First-principles data

Task: estimate the optB88-vdW//rev-vdW-DF2 result for the loss of one Cl atom from adsorbed MoOCl$_3$ to the Mo(110) surface, leaving MoOCl$_2$* and Cl*, at a C$_2$H$_5$ precoverage of 3.6 per nm² (1.12 nm² of surface per periodic cell) (remark: the same calculation in rev-vdW-DF2 missed its lab check on clean surfaces' barriers; the layer rearranges into a higher form than its reference, and a lower one may exist; further bonds break past the saddle).
Answer: transition-state energy relative to the gas-phase reactant -4.39 eV and change in transition-state energy from the clean surface, with both energies relative to the gas 0.71 eV

Q: What does rev-vdW-DF2 give for the reaction N2H4* → 2 NH2* on Ir(211) precovered with 1.6 (MeCp) per nm² (1.82 nm² of surface per periodic cell) (remark: this method missed its lab check on clean surfaces' barriers; any barrier to entering the layer is left out)?
A: The transition-state energy relative to the gas-phase reactant is -1.46 eV.

Q: What does r²SCAN+rVV10//rev-vdW-DF2 give for the HCOOH* → COOH* + H* step on an Ru(10-15) slab with 1.2 chd per nm² already adsorbed (1.69 nm² cell, chd: 1,3-cyclohexadiene) (remark: the same calculation in rev-vdW-DF2 missed its lab check on clean surfaces' barriers; any barrier to entering the layer is left out; the saddle is mainly another motion than the bond's breaking)?
A: The transition-state energy relative to the gas-phase reactant is -1.16 eV.

Task: estimate the r²SCAN+rVV10//rev-vdW-DF2 result for the reaction Rh(EtCp)(cod)* → Rh(cyclo[C(CHCH3)CHCHCHCH])(cod)* + H* on Rh(111) precovered with 10.2 H per nm² (1.57 nm² cell, cod: 1,5-cyclooctadiene) (remark: the same calculation in rev-vdW-DF2 missed its lab check on clean surfaces' barriers; any barrier to entering the layer is left out; the slab's lower magnetic state isn't used).
Answer: transition-state energy relative to the gas-phase reactant -1.54 eV